Computed values

crystal & symmetry & system & method & remark & result \\
\hline
GaCuDy2 & P4/mmm & - & LDA+U & not the ground state & net moment 2.60 μB/atom \\
Mg2Ga2S2Se3 & P-3m1 & sheet, 2 layers & HSE06+D3 & - & ionization energy 5.40 eV \\
CrBr2 & P42/mnm & (001) surface, 5.6 Å film & vdW-DF-cx & doubtful: it includes the strain energy of another functional's geometry & surface energy 0.66 J/m2 \\
RhPoBr & C2/m & 2D sheet, 3L & r2SCAN+D3(BJ) & - & cleavage energy 0.40 J/m2 \\
Ru4V3Sc & P4/mmm & - & PET-OMat-S (machine-learned potential) & - & volume 14.2 Å³/atom \\
Bi2Ca3Sb & P-31m & - & r2SCAN & - & calculated gap between filled and empty levels 0.000 eV \\
Ni2Ta & Fmmm & - & vdW-DF2 & - & density of states within about 0.4 eV of the Fermi level 0.551 states/eV per atom \\
Ga5AgMg4 & P4/mmm & - & PET-MAD-S 1.6 (machine-learned potential) & - & shear modulus (Hill average) 18.67 GPa; Young's modulus (Hill average) 50.62 GPa; elastic constant C11 88.98 GPa; elastic constant C12 33.87 GPa; elastic constant C13 47.17 GPa; elastic constant C33 94.88 GPa \\
LiSnBr3 & P21/m & (010) surface, 8.6 Å film & PBEsol & - & electron affinity 3.22 eV \\
Ir3Fe13 & P4/mmm & - & PBEsol+SOC & - & density of states within about 0.4 eV of the Fermi level 0.820 states/eV per atom; largest spin moment on one atom 2.641 μB; largest orbital moment on one atom, in size 0.097 μB \\
CuBaAs & I4_1md & - & r2SCAN & - & calculated widest gap near the Fermi level 0.227 eV; calculated gap between filled and empty levels 0.227 eV \\
PdCo4Sc5 & P4/mmm & (110) facet, 8.7 Å thick & PBEsol & - & work function 3.92 eV \\
Al2Co2Ti & R3m & Mn substitutional on Co (Mn_Co) (next to 6 Al and 6 Co), substituted fraction x = 1/14 & PBEsol & - & lattice constant a 2.738 Å; lattice constant c 30.24 Å; mean distance from the doped site to its 12 nearest neighbours 2.617 Å; change in volume per atom 0.610 % \\
Pd4InSb3 & Imm2 & (100) facet, 8.1 Å thick & LDA & - & density of states within about 0.2 eV of the Fermi level 0.591 states/eV per atom \\
HgMgSe2 & P2_1/m & - & v2-sregTM & - & calculated widest gap near the Fermi level 0.839 eV; calculated gap between filled and empty levels 0.839 eV \\
IrPS3Se & C2/m & - & MACE-MPA-0+D3(BJ) (machine-learned potential) & without LO-TO splitting & top optical phonon 491 cm-1 \\
Sn2Ag & I4/mmm & - & BEEF-vdW & - & density of states within about 0.4 eV of the Fermi level 0.397 states/eV per atom \\
CdZn6O7 & C2 & neutral O vacancy (site 2 of 4), 28-atom cell, from the pure elements & r2SCAN & - & defect formation energy 4.18 eV \\
AgNa2Cl3 & Fmmm & - & r2SCAN & - & shear modulus (Hill average) 14.70 GPa; Young's modulus (Hill average) 38.65 GPa; elastic constant C11 52.84 GPa; elastic constant C12 30.87 GPa; elastic constant C13 20.02 GPa; elastic constant C33 65.36 GPa \\
Zr2Hf2MgN5 & Cm & - & MACE-MPA-0 (machine-learned potential) & - & transverse speed of sound in a polycrystal 3.847 km/s; elastic Debye temperature 561.3 K \\
Al3NiSr3Ge2 & P-62m & Sn substitutional on Al (Sn_Al), with 16.7% tin & PBEsol & - & density of states within about 0.4 eV of the Fermi level 0.393 states/eV per atom \\
AlRu4Ta3 & P4/mmm & (110) facet, 10.8 Å thick & r2SCAN & - & mean distance to the nearest neighbour 2.616 Å; distance between the film's outermost nuclei 8.992 Å; shortest distance between two atoms 2.479 Å \\
ThSi2-type YSi2 & I41/amd & Ag substituting for Y, 10% Ag & r2SCAN & - & density of states within about 0.4 eV of the Fermi level 0.414 states/eV per atom \\
TaH2 & - & (111) film, about 10 Å thick, with O for the outermost H & MS-B86bl & - & work function 4.80 eV \\
Au3Pd7 & C2/m & (110) facet, 7.6 Å thick & optB88-vdW & - & density of states within about 0.2 eV of the Fermi level 1.486 states/eV per atom \\
MgZn3In4As4Se4 & R3m & - & CAM-B3LYP & - & calculated band gap 3.48 eV \\
GaZnNb & P4/nmm & (100) facet, 9.2 Å thick & optB86b-vdW & doubtful: it includes the strain energy of another functional's geometry & surface energy 2.14 J/m2 \\
Bi2Ca2Se5 & P-3m1 & Sr substitutional on Ca (Sr_Ca), substituted fraction x = 1/8 & HSE06+D3(BJ) & - & calculated widest gap near the Fermi level 1.269 eV; calculated gap between filled and empty levels 1.269 eV \\
In2Cs2As2O & C2/m & - & LDA & - & volume 27.8 Å³/atom \\
HfTi2Se6 & P-31m & sheet, 1 layer & r2SCAN+D3(BJ) & - & electron affinity 5.35 eV \\
IrScY & Pnma & (001) facet, 4.3 Å thick & r2SCAN+rVV10 & - & density of states within about 0.2 eV of the Fermi level 0.699 states/eV per atom \\
CdI2-type PdTe2 & - & Fe substitutional on Pd (Fe_Pd), substituted fraction x = 1/9 & PBEsol & - & substitution energy 0.66 eV \\